Calculated properties

Experiment gives CaPb3 (Pm-3m) a = 4.901 Å (Cu3Au type, at 75.2 at.% Pb). According to DFT (PBEsol), CaPb3 [Pm-3m, cubic] has a density of 9.534 g/cm3, a mean nearest-neighbour distance of 3.441 Å, a lattice parameter a of 4.866 Å, an average nearest-neighbor distance around Ca (CN = 12) of 3.441 Å and an average nearest-neighbor distance around Pb (CN = 12) of 3.441 Å.